Computed values

[GGA-PBEsol] Cu4CrTe3Se in Cm: mean distance from the Cr site to its 10 nearest neighbours = 2.728 Å
[GGA-PBEsol] Cu2Au8Mn in C2/m, No. 12, +1.5% equibiaxial strain in (100), other strain components zero: density of states within about 0.4 eV of the Fermi level = 0.326 states/eV per atom, spin polarisation near the Fermi level = -7.36 %, largest spin moment on one atom = 4.079 μB, energy relative to the unstrained cell = 7.453 meV/atom, mean in-plane stress, positive in tension = 4.826 GPa
[GGA-PBEsol] Pt4Sr3BaTe4 in C2/m, No. 12, under uniaxial strain of +1% in the [010] direction: energy relative to the unstrained cell = 0.669 meV/atom, uniaxial stress, positive in tension = 0.874 GPa
[HSE06+BSE] ZrSnSi2O8 in I-4, +1.5% biaxial strain in the (001) plane: binding energy of the lowest direct exciton = 0.626 eV, energy of the lowest bright exciton = 3.997 eV, onset of strong absorption (10 per μm) = 3.910 eV, reflectance at 589 nm = 12.31 %, refractive index at 589 nm = 2.081